When the reaction O-Sn(OMe)3* + NH3 → O-Sn(NH2)(OMe)2* + MeOH (co-reactant's ligand exchange; following O-H* + Sn(OMe)4 → O-Sn(OMe)3* + MeOH; the grafted Sn is bonded to one O and one OH of the surface) on α-cristobalite SiO2(101) surface with 4.9 single silanol groups/nm² (computational cell spanning 1.63 nm^2) is calculated with transition-state theory on HSE06-D3(BJ)//r2SCAN+rVV10 with a ωB97M-V cluster correction (remark: r2SCAN+rVV10 missed its lab check on barriers; the products lie above the transition state), the common logarithm of the reaction rate in s⁻¹ per open site under 1 Torr of reactant gas at 300 °C is 4.7, the common logarithm of the reaction rate in s⁻¹ per open site under 1 Torr of reactant gas at 400 °C is 4.3, the log10 of the rate constant (s⁻¹) for reaction from the adsorbed state at 100 °C is 4.1, the log10 of the rate constant (s⁻¹) for reaction from the adsorbed state at 200 °C is 6.0, the log10 of the rate constant (s⁻¹) for reaction from the adsorbed state at 300 °C is 7.2 and the log10 of the rate constant (s⁻¹) for reaction from the adsorbed state at 400 °C is 8.1.